DFT results

HSE06 hybrid DFT gives BaCu2SnS3Se (space group P1, no. 1) a mean atomic volume of 25.1 Å3/atom.
r2SCAN meta-GGA gives Hf2WIn (space group P4/mmm) (remark: without LO-TO splitting) a top zone-centre optical mode of 173 cm-1.